tetragonal ordered AlP0.5As0.5 (P-4m2, no. 115), +2% strain applied along the [110] axis by PBE => strain energy 2.209 meV per atom, stress along the uniaxial loading direction (positive for tension) 1.645 GPa